Computed values

crystal & symmetry & functional & result \\
\hline
Au₆CaGa₃ & P1 & r²SCAN & enthalpy of formation -0.32 eV/atom \\
SSe₂Zr₂ & C2/c & r²SCAN & (ρλ)_max (worst transport axis) 35.0 ×10⁻¹⁶ Ω m² \\
AlCrF₆ & P3̄1c & r²SCAN+U & effective mass of electrons 45.00 mₑ \\
AgPdZn₂ & P2/m & r²SCAN & DOS at the Fermi level 0.29 per eV per atom \\